amorphous InGaZnO4 of low density (5.53 g/cm³), Ga atom (neighbours O at 1.80, 1.81, 1.84 and 1.95 Å; nearest metal Zn at 3.06 Å; 2.32 Å from the defect) at interstitial H (charge +1; as a hydroxyl; nearest metals Ga at 2.3 Å, Zn at 2.6 Å, Zn at 2.9 Å, Zn at 3.6 Å and Zn at 3.6 Å); HSE06 on r²SCAN geometries (remark: such values missed their lab check; a learned potential made the glass; includes a lasting rearrangement of the glass); ⁷¹Ga NMR quadrupolar coupling parameter C_Q 23.4 MHz; quadrupolar asymmetry parameter η_Q 0.32